Task: estimate the HSE03 result for the (010) face of Ba2GeO2Te2 (P2_1/m, #11) (film 15.9 angstroms in thickness).
Answer: calculated band gap 1.59 eV

Q: What does GGA-PBEsol give for the (100) surface of CaMnRuSi2 (I-4m2) (6.0 Å film)?
A: The total magnetic moment per atom is 0.61 μB per atom.